Simulation summary

Calculations on monoclinic PbGe₃SSe₃ [Cm] ([010] axis strained uniaxially by -1.5%) with MACE-MPA-0 (machine-learned potential) yield an energy relative to the unstrained cell of 0.658 meV/atom and a uniaxial stress, positive in tension of -0.565 GPa. With r2SCAN+D3(BJ), we obtain for BiN2F5 [Immm] (+3% biaxial strain in the (100) plane) an energy relative to the unstrained cell of -0.632 meV/atom and a mean in-plane stress, positive in tension of 0.515 GPa. Calculations on orthorhombic NbCs₃O₄ [Imm2] (+1.5% equibiaxial strain in (001), other strain components zero) with DFT (r2SCAN) yield an energy relative to the unstrained cell of 1.355 meV/atom and a mean in-plane stress, positive in tension of 0.708 GPa. With PET-MAD-S 1.6 (machine-learned potential), we obtain for orthorhombic NiPd₃Ti₂Ge₃ [Amm2] (biaxially strained by -0.75% in the (001) plane) an energy relative to the unstrained cell of 1.211 meV/atom and a mean in-plane stress, positive in tension of -1.723 GPa. Calculations on monoclinic Ag₅LaSe₄ [C2/m] (biaxially strained by +0.8% in the (100) plane) with DFT-PBEsol yield an energy relative to the unstrained cell of 0.447 meV/atom and a mean in-plane stress, positive in tension of 0.394 GPa. Calculations on HfSnSe4 [P-3m1] (+2% biaxial strain in the (0001) plane) with r2SCAN+rVV10 yield an energy relative to the unstrained cell of 8.821 meV/atom and a mean in-plane stress, positive in tension of 2.653 GPa. With PET-OMat-S (machine-learned potential), we obtain for orthorhombic Ru₆TaTi₅ [Cmmm] (-3% equibiaxial strain in (100), other strain components zero) an energy relative to the unstrained cell of 44.86 meV/atom and a mean in-plane stress, positive in tension of -17.39 GPa. Calculations on Sr4Zr3O10 [I4/mmm] (-1% uniaxial strain along [110]) with rigid-ion Morse (force field) yield an energy relative to the unstrained cell of 0.886 meV/atom and a uniaxial stress, positive in tension of -1.898 GPa. With DFT-PBEsol, we obtain for tetragonal Al₂Au₅Ca₂ [P4/mmm] (biaxially strained by +0.5% in the (100) plane) an energy relative to the unstrained cell of 0.360 meV/atom and a mean in-plane stress, positive in tension of 0.468 GPa. With CHGNet 0.3.0 (machine-learned potential), we obtain for orthorhombic PdIrLa [Imma] (biaxially strained by +1.5% in the (001) plane) an energy relative to the unstrained cell of 2.633 meV/atom and a mean in-plane stress, positive in tension of 1.355 GPa. With SevenNet-l3i5 (machine-learned potential), we obtain for α′-InAg₃ [Pm3̄m] (+2.4% [110] uniaxial strain, lateral dimensions fixed) an energy relative to the unstrained cell of 2.771 meV/atom and a uniaxial stress, positive in tension of 1.850 GPa. Calculations on orthorhombic NbW₅Ta₆ [Immm] (biaxially strained by -0.5% in the (001) plane) with PET-OMAD-S (machine-learned potential) yield an energy relative to the unstrained cell of 0.585 meV/atom and a mean in-plane stress, positive in tension of -1.151 GPa. Calculations on TiSeS4 [P2/m] (-3.6% biaxial strain in the (100) plane) with PET-OMAD-S+D3(BJ) (machine-learned potential) yield an energy relative to the unstrained cell of 25.31 meV/atom and a mean in-plane stress, positive in tension of -6.529 GPa. With r2SCAN+D3(BJ), we obtain for triclinic ordered SnS₁.₅Se₀.₅ [P1̄] (biaxially strained by -1.2% in the (001) plane) an energy relative to the unstrained cell of 1.869 meV/atom and a mean in-plane stress, positive in tension of -0.992 GPa. Calculations on monoclinic TaBiBa₂O₆ (+2% [100] uniaxial strain, lateral dimensions fixed) with PET-MAD-S 1.6 (machine-learned potential) yield an energy relative to the unstrained cell of 4.122 meV/atom and a uniaxial stress, positive in tension of 4.102 GPa. Calculations on rhombohedral elemental phosphorus [R3̄m] ([0001] axis strained uniaxially by +1.2%) with r2SCAN+D3(BJ) yield an energy relative to the unstrained cell of 0.223 meV/atom and a uniaxial stress, positive in tension of 0.225 GPa. Calculations on trigonal Al₂Ni₃PdHf₂ [P3m1] ([112̄0] axis strained uniaxially by -1%) with MACE-MPA-0 (machine-learned potential) yield an energy relative to the unstrained cell of 0.834 meV/atom and a uniaxial stress, positive in tension of -1.753 GPa. Calculations on Ga2SeS [Cm] (-3% uniaxial strain along [100], other dimensions held) with r2SCAN+D3(BJ) yield an energy relative to the unstrained cell of 8.348 meV/atom and a uniaxial stress, positive in tension of -3.727 GPa. With DFT (r2SCAN), we obtain for Ge2Sb2Se5 [Cm] (+1.5% uniaxial strain along [100]) (remark: doubtful: the cells may differ in a second way, such as a distortion that only some of them made, so their differences needn't come from the stated change) an energy relative to the unstrained cell of -0.026 meV/atom and a uniaxial stress, positive in tension of -0.469 GPa. Calculations on trigonal In₃Ni₂ [P3̄m1] ([0001] axis strained uniaxially by -2.4%) with DFT-PBEsol (remark: doubtful) yield an energy relative to the unstrained cell of 6.120 meV/atom. Calculations on orthorhombic Au₂Cu₃Pd₃ [Cmmm] (+2% equibiaxial strain in (001), other strain components zero) with DFT (r2SCAN) (remark: doubtful) yield an energy relative to the unstrained cell of 11.55 meV/atom. Calculations on Co5Ni3 [Cmmm] (+1.5% uniaxial strain along [100]) with PET-OMat-S (machine-learned potential) yield an energy relative to the unstrained cell of 1.018 meV/atom and a uniaxial stress, positive in tension of 2.069 GPa. With DFT (r2SCAN), we obtain for cubic ordered Sr₀.₇₅Ca₀.₂₅Se [Pm3̄m] (strained +2.25% in shear between [110] and [001]) an energy relative to the unstrained cell of 1.115 meV/atom and a shear stress of 0.540 GPa. With DFT (r2SCAN), we obtain for monoclinic Sc₃LaAs₄Se₄ [Pm] (biaxially strained by +2.25% in the (010) plane) an energy relative to the unstrained cell of 7.952 meV/atom and a mean in-plane stress, positive in tension of 2.549 GPa. With DFT-PBEsol, we obtain for orthorhombic Sc₆S₂OSe₆ [Imm2] (biaxially strained by -2.4% in the (001) plane) an energy relative to the unstrained cell of 2.792 meV/atom and a mean in-plane stress, positive in tension of -0.648 GPa. Calculations on tetragonal V₅Se₄ [I4/m] (+4.5% [100] uniaxial strain, lateral dimensions fixed) with PET-OMAD-S (machine-learned potential) yield an energy relative to the unstrained cell of 17.87 meV/atom and a uniaxial stress, positive in tension of 7.930 GPa. With DFT (LDA), we obtain for SiO2 [P6222] (+1.6% uniaxial strain along [0001], other dimensions held) an energy relative to the unstrained cell of 1.873 meV/atom and a uniaxial stress, positive in tension of 3.163 GPa. Calculations on Ag3Sn [P63/mmc] (+1.6% biaxial strain in the (10-10) plane) with DFT (r2SCAN) yield an energy relative to the unstrained cell of 2.824 meV/atom and a mean in-plane stress, positive in tension of 1.523 GPa. With PET-MAD-S 1.6+D3(BJ) (machine-learned potential), we obtain for ScOI [C2/m] (-1% biaxial strain in the (100) plane) an energy relative to the unstrained cell of 2.272 meV/atom and a mean in-plane stress, positive in tension of -1.651 GPa. With PET-MAD-S 1.6 (machine-learned potential), we obtain for hexagonal Hf₂CAs [P6₃/mmc] (biaxially strained by +2% in the (0001) plane) an energy relative to the unstrained cell of 11.27 meV/atom and a mean in-plane stress, positive in tension of 5.569 GPa. With PET-OMat-S (machine-learned potential), we obtain for h-Al₂Ti (biaxially strained by +0.75% in the (100) plane) an energy relative to the unstrained cell of 1.052 meV/atom and a mean in-plane stress, positive in tension of 1.394 GPa. With PET-MAD-S 1.6 (machine-learned potential), we obtain for monoclinic Mo₄WSc [C2/m] ([001] axis strained uniaxially by +1%) an energy relative to the unstrained cell of 1.241 meV/atom and a uniaxial stress, positive in tension of 2.467 GPa.